{"formula": "monoclinic HfO2", "case": "ruthenium substituting for hafnium, net spin 1 μB at charge -3 and 0 μB at charge -4, in a metastable form at charge -3", "xc": "r²SCAN", "remark": "one charge is never the lowest (negative U); such values missed their lab check", "relaxation energy in charge state -3, from the equilibrium geometry of charge state -4 [eV]": 1.54, "relaxation energy in charge state -4, from the equilibrium geometry of charge state -3 [eV]": 1.59}
{"formula": "4H-SiC", "sg": "P63mc", "case": "Au on Si's site, on the hexagonal site of Si, net spin 2 μB at charge +1 and 3 μB at charge 0", "xc": "DD-r2SCAN", "remark": "such values missed their lab check", "relaxation energy in charge state +1, from the equilibrium geometry of charge state 0 [eV]": 0.22, "dimensionless Huang–Rhys coupling constant S for the defect relaxing in charge state +1 from its charge 0 geometry": 3.2, "effective phonon energy at charge +1, +1/0 configuration coordinate [meV]": 54, "relaxation energy in charge state 0, from the equilibrium geometry of charge state +1 [eV]": 0.24, "dimensionless Huang–Rhys coupling constant S for the defect relaxing in charge state 0 from its charge +1 geometry": 3.3, "effective phonon energy at charge 0, +1/0 configuration coordinate [meV]": 58}
{"formula": "InGaZnO4", "sg": "P2/m", "case": "vacancy of O next to interstitial H, with its cations ordered, on the O site with 3 In + 1 Zn neighbours at a mean 2.12 Å, net spin 1 μB at charge +2 and 0 μB at charge +1, in a metastable form at charge +1", "xc": "HSE06", "remark": "one charge is never the lowest (negative U); the pair isn't bound at some charges; such values missed their lab check", "relaxation energy in charge state +2, from the equilibrium geometry of charge state +1 [eV]": 1.28, "relaxation energy in charge state +1, from the equilibrium geometry of charge state +2 [eV]": 0.89}
{"formula": "beta-Si3N4", "sg": "P63/m", "case": "vacancy of N, on the N site with 3 Si neighbours at a mean 1.74 Å, net spin 0 μB at charge -1 and 1 μB at charge -2, in a metastable form at charge -2", "xc": "HISS", "remark": "such values missed their lab check", "relaxation energy in charge state -1, from the equilibrium geometry of charge state -2 [eV]": 0.96, "dimensionless Huang–Rhys coupling constant S for the defect relaxing in charge state -1 from its charge -2 geometry": 14, "effective phonon energy at charge -1, -1/-2 configuration coordinate [meV]": 61, "relaxation energy in charge state -2, from the equilibrium geometry of charge state -1 [eV]": 0.84, "dimensionless Huang–Rhys coupling constant S for the defect relaxing in charge state -2 from its charge -1 geometry": 13, "effective phonon energy at charge -2, -1/-2 configuration coordinate [meV]": 57}
{"formula": "Si", "case": "chlorine substitutional", "xc": "r2SCAN with HSE06 band edges", "remark": "unreliable, as a larger cell changes the relaxation energy greatly", "lattice relaxation energy for hole capture by the 0 charge state [eV]": 0.22, "mean phonon energy Eph for capture of a hole by the 0 charge state [meV]": 30}
{"formula": "monoclinic Ga2O3", "case": "carbon substituting for oxygen, on the O site with 3 Ga neighbours at a mean 1.87 Å, net spin 1 μB at charge +5 and 0 μB at charge +4", "xc": "DD-r2SCAN", "remark": "it has rearranged away from the named sites; the same atoms are lower as another defect; an unsure charge correction; such values missed their lab check", "relaxation energy in charge state +5, from the equilibrium geometry of charge state +4 [eV]": 1.52, "relaxation energy in charge state +4, from the equilibrium geometry of charge state +5 [eV]": 2.36}
{"formula": "α-quartz SiO2", "sg": "P3221", "case": "P on O's site, net spin 1 μB at charge +2 and 2 μB at charge +1, in a metastable form at charge +2", "xc": "DD-r2SCAN", "remark": "it has rearranged away from the named sites; the spin is unsure; such values missed their lab check", "relaxation energy in charge state +2, from the equilibrium geometry of charge state +1 [eV]": 2.72, "relaxation energy in charge state +1, from the equilibrium geometry of charge state +2 [eV]": 3.14}